shorted FeCAP made of (001)-oriented Pca21 Hf0.5Zr0.5O2 and Mo(110) electrodes, 8 cation planes thick, ordered alloy, bcc Mo strained to fit the film, abrupt single-domain model, polarization counted from cubic fluorite, polarized from bottom to top, with one O vacancy between cation planes 1 and 2 from the bottom, on a site that is threefold in the bulk, one per 79 Å², neutral cell, planes counted from the interface that the polarization points away from / r2SCAN+rVV10 (remark: not checked against measurements) / layer-resolved defect-induced band shift vs. E_F (cation layer 7): -0.05 eV / layer-resolved defect-induced band shift vs. E_F (cation layer 8): -0.01 eV